Q: What does LDA give for ordered MoVSe₀.₅Te₃.₅ in P3m1?
A: The electronic density of states near the Fermi level (within about 0.4 eV) is 0.404 states/eV per atom, the degree of spin polarisation around E_F is -11.33 % and the max. atomic spin moment m_s is 1.120 μ_B.

Q: What does r2SCAN give for a neutral Al vacancy (site 2 of 2) in Al2Se3 in Cc (30-atom cell, Se-rich)?
A: The defect formation energy is 1.85 eV.

Q: What does PBEsol give for a (110)-oriented TiNbGe₄ surface in F222 (6.5 Å thick layer)?
A: The E_surf is 1.61 J/m2.

Q: What does PBEsol give for a neutral Mo vacancy defect in MoPO₅ in P4/n (supercell size: 28 atoms)?
A: The total spin moment per cell is 1.999 μ_B.

Task: estimate the PBE result for a neutral Sn interstitial in ordered Sn₀.₂Si₀.₈C in I4̄m2 (supercell size: 50 atoms).
Answer: maximum host-atom displacement 1.569 Å

Task: estimate the optB86b-vdW result for a neutral Ga interstitial in Ga₂BiSe₄ in P4/nnc (supercell size: 28 atoms).
Answer: theoretical max. energy gap near E_F 1.329 eV and theoretical HOMO-LUMO energy gap ΔE_HL 0.000 eV

Q: What does PBE+D3(BJ) give for Se in P3₁21?
A: The unit cell dimension a is 4.064 Å, the c is 5.127 Å, the mass density is 5.364 g/cc, the average nearest-neighbor distance is 2.441 Å and the mean bond length at the Se site for 2-fold coordination is 2.441 Å.
In the lab, it shows a = 4.364 Å (300 K) and a density of 4.79 g/cm³ (metallic, 298 K).

Q: What does PBE+D3(BJ) give for a two-dimensional structure of BiSbBr₆ in R3 (3 monolayers)?
A: The ionization potential is 6.67 eV.

Q: What does r2SCAN give for the (100) surface of Ga2NAs in Pmn21 (3.6 Å film)?
A: The electron affinity (EA) is 3.33 eV.

Task: estimate the PBE result for a (001)-oriented NiS surface in Fm3̄m (9.3 Å thick layer).
Answer: electronic density of states near the Fermi level (within about 0.2 eV) 0.913 states/eV per atom

Q: What does PET-OMat-S (machine-learned potential) give for a substitutional Ag impurity at the Au site in AuSbTe₂ in R3m (1-in-7 replacement) (remark: doubtful: it includes the strain energy of another functional's geometry)?
A: The ΔE_sub is 0.32 eV.

Task: estimate the PBEsol result for AgBiS2 in R-3m.
Answer: theoretical direct gap E_g,dir 1.078 eV

Task: estimate the RPBE result for BeCdHg2Zn4Se4Te4 in Fmm2.
Answer: theoretical bandgap energy 0.60 eV

Q: What does PBEsol+D3(BJ) give for a (110)-oriented α-Sn surface in Fd3̄m (d_slab = 11.7 Å, hydrogen termination)?
A: The ionization potential is 4.37 eV.

Q: What does r2SCAN give for ordered Al₀.₇₅Ga₀.₂₅Sb₀.₂₅As₀.₇₅ in R3m?
A: The volume is 24.4 Å^3/atom.

Q: What does SevenNet-l3i5 (machine-learned potential) give for Mo₂CoNi in Pmmm (remark: without LO-TO splitting)?
A: The top zone-centre optical mode is 255 1/cm.

Task: estimate the PET-OMat-S (machine-learned potential) result for MnFeCo6Si8 in R3.
Answer: modulus of rigidity (Hill average) 115.5 GPa, Hill-averaged Young's modulus 293.4 GPa, C11 366.8 GPa, C12 133.8 GPa, C13 137.3 GPa and C33 364.4 GPa

Q: What does LDA give for a (001)-oriented FeTi₂S₄ surface in C2/m (5.0 Å thick layer) (remark: doubtful)?
A: The theoretical bandgap energy is 0.00 eV.

Task: estimate the PET-OMAD-S (machine-learned potential) result for a (010)-oriented FeB-type LaSi surface in Pnma (7.9 Å thick layer).
Answer: E_surf 0.85 J/m2

Task: estimate the PBE+D3(BJ) result for a two-dimensional structure of InS in P6₃/mmc (4 monolayers).
Answer: average nearest-neighbor distance 2.535 Å, distance between the outermost atomic planes 29.38 Å and mean interlayer distance 8.069 Å

Task: estimate the LDA result for Sb substituting for Sn in SnGe6Si in P3m1 (1 in 4) (remark: doubtful: it includes the strain energy of another functional's geometry).
Answer: ΔE_sub 0.46 eV

Q: What does MACE-MPA-0 (machine-learned potential) give for a neutral Sc vacancy defect in rock-salt ScS in Fm3̄m (S-rich limit, 32-atom supercell)?
A: The defect formation energy is -2.67 eV.

Q: What does rSCAN give for ordered Sn₀.₅Ge₀.₅Se₀.₇₅Te₀.₂₅ in Pm?
A: The theoretical bandgap energy is 0.62 eV.

Task: estimate the r2SCAN+rVV10 result for a substitutional Si impurity at the B site in a sheet of BN (1-in-16 replacement) (remark: doubtful).
Answer: theoretical max. energy gap near E_F 2.325 eV